Calculated properties

| compound | functional | free energy of solute segregation to grain boundaries [eV] | lowest site segregation energy ΔE_seg [eV] | misfit volume ΔV [Å³] |
|---|---|---|---|---|
| O solute in Pd at 750 K | r2SCAN meta-GGA | -0.588 | -0.946 | 12.903 |
| Os solute in Al at 650 K | r2SCAN meta-GGA | -0.475 | -0.595 | -7.948 |
| P in Ru at 600 K | r2SCAN meta-GGA | -1.267 | -1.818 | -1.384 |
| Ru in Pd at 800 K | r2SCAN meta-GGA | -0.161 | -0.415 | -1.868 |
| Mg solute in Ir at 850 K | r2SCAN meta-GGA | -0.328 | -0.592 | 0.652 |
| Cd solute in Cu at 700 K | r2SCAN meta-GGA | -0.491 | -0.812 | 8.484 |
| Sb in hcp Co at 600 K | r2SCAN meta-GGA | -0.263 | -0.516 | 9.093 |
| Te in W at 650 K | r2SCAN meta-GGA | -2.102 | -2.796 | 3.600 |
| Cr solute in Ni at 650 K | r2SCAN meta-GGA | -0.173 | -0.209 | 2.393 |
| Hg in W at 750 K | r2SCAN meta-GGA | -1.727 | -2.118 | 3.360 |
| Nb in Ti at 600 K | r2SCAN meta-GGA | -0.241 | -0.323 | 1.229 |
| Zn solute in Ni at 700 K | r2SCAN meta-GGA | -0.209 | -0.260 | 1.908 |